DFT results

We ran r²SCAN on Cr on Si's site at the Si core of the basal 90° Shockley partial in SiC (P63mc) (4H polytype, Burgers vector 1/3⟨1-100⟩, line along ⟨11-20⟩, glide plane (0001), core structure: glide set, with the double-period reconstruction, one defect per 12.3 Å of line) (remark: not checked against measurements) and found that its Fermi level above the bulk VBM at which the defect at the core changes between charge states +1 and 0 is 0.98 eV, its Fermi level above the bulk VBM at which the defect at the core changes between charge states 0 and -1 is 1.57 eV and its 0/-1 charge-state transition energy in the bulk crystal, away from the dislocation, referenced to the bulk valence band edge is 2.19 eV.